{"formula": "bare Ru(0001) versus amorphous Si3N4 with 4.3 F and 4.3 NH per nm²", "case": "initial uptake of tricarbonyl(trimethylenemethane)ruthenium after the inhibitor (dimethylamino)trimethylsilane (100 Pa; a layer with a one-molecule gap in each cell wherever it stays), precursor at 10 Pa", "xc": "transition-state theory on optB88-vdW//r2SCAN+rVV10 (no better than guessing on published processes)", "remark": "r2SCAN+rVV10 missed its lab check on sticking probabilities; first steps on ideal surfaces, not a film's selectivity; one patch of a glass that a learned potential made; the slab has a lower form; this approach missed its lab check on selectivity; uptake on Ru(0001) may be too high; uptake on fluorinated Si3N4 may be too low", "log10 of the uptake rate on Ru(0001) over that on fluorinated Si3N4 (150 °C)": 12.7}